rhombohedral Hf2ZrCo9 (R-3m)
functional: r²SCAN+DMFT at 600 K with a fixed double counting, paramagnetic, with an assumed rate for phonons
remark: with mostly assumed scattering
ρ(T = 600 K) calculated within DMFT: 77 μΩ-cm

four-layer Aurivillius strontium bismuth titanate (Cmc2_1)
functional: HSE06 hybrid DFT
mean atomic volume: 12.8 Å³ per atom

monoclinic HfVO4 (C2/m), bands: r2scan, kelvin: 600
functional: r²SCAN+DMFT on the frontier bands at 600 K
instantaneous on-site magnetic moment along a single axis from dynamical mean-field theory applied to the frontier bands: 1 μB

rhombohedral CaZnO2 (R-3m)
functional: HSE06 hybrid DFT
calculated E_g: 4.44 eV

monoclinic Ca2LaTaO6 (Pc)
functional: r2SCAN meta-GGA
incompressibility: 140 GPa

W2AlB2 (P4/mbm), (110) surface
functional: r2SCAN meta-GGA
specific surface energy: 2.73 J m-2

orthorhombic ordered GaAs0.25P0.75 (Amm2)
functional: r²SCAN+rVV10
largest principal value of the r2SCAN BTE lattice thermal conductivity tensor at room temperature: 52.11 W m-1 K-1

PbCo2(HPO3)3 (R3m)
functional: r²SCAN+U
density: 4.50 g/cm3
formation energy with respect to competing phases: 14 meV per atom

tetragonal SmMnSi (P4/nmm)
functional: r²SCAN+rVV10
current spin polarization: -3 %
root-mean-square Fermi speed ⟨v_F²⟩^(1/2): 2.29 10⁵ m/s
minimum directional plasma frequency: 1.65 eV
ρ × λ: 26.7 10⁻¹⁶ Ω m²
best-axis resistivity scaling figure of merit ρ_0 × λ: 22.8 10⁻¹⁶ Ω m²
(ρλ)_max (worst axis): 40.6 10⁻¹⁶ Ω m²

pyrochlore Mn2In2O7
functional: r²SCAN+U
density: 6.50 g/cm3
formation energy with respect to competing phases: -26 meV per atom

zinc blende beryllium polonide, temperature: 300, grain: 20, mass of: Po, mass: 127.6
functional: Boltzmann equation in r²SCAN, with Po's mass set to 127.6
directionally averaged κ_L at room temperature from the r2SCAN phonon BTE with one element's mass altered: 94.15 W m-1 K-1
largest principal value of the r2SCAN BTE lattice thermal conductivity tensor at room temperature with the mass of one element artificially altered: 94.15 W m-1 K-1
κ_lat along the lowest-conductivity axis (T = 300 K, BTE, r²SCAN, mass of one atomic species changed): 94.15 W m-1 K-1
lattice thermal conductivity anisotropy κ_max/κ_min at room temperature with one element's mass changed (BTE, r2SCAN): 1.00
direction-averaged κ_L at room temperature without isotope scattering (r2SCAN phonon BTE, modified atomic mass for one element): 94.15 W m-1 K-1
average phonon linewidth-to-frequency ratio at room temperature from the r2SCAN Boltzmann transport equation with the mass of one element modified: 0.32 %

monoclinic Ho3Sc2S7 (Cm)
functional: DFT (PBEsol)
mean atomic volume: 20.3 Å³ per atom